Calculated properties

formula	system	functional	Hirshfeld charge on each In atom [e]	least positive Hirshfeld charge on one Br atom [e]	most positive Hirshfeld charge on one Br atom [e]
gaseous [InBr3]2	name: indium tribromide dimer	ωB97X-D3(BJ)	0.45	-0.19	-0.07